DFT results

| Formula | Symmetry | Functional | Phonon-limited resistivity at 300 K along the best direction in r2SCAN, with any correction for spin-orbit coupling [μΩ cm] |
|---|---|---|---|
| Pr₃As₂S | Immm, orthorhombic | r2SCAN | 20.59 |